First-principles data

[SevenNet-0 (machine-learned potential)] In2Ga2P2AsSb in C2, No. 5, superlattice with 1/1 periodicity: formation energy = -0.23 eV per atom
[DFT-r2SCAN] AgInS2 in R3m, No. 160: formation energy = -0.48 eV per atom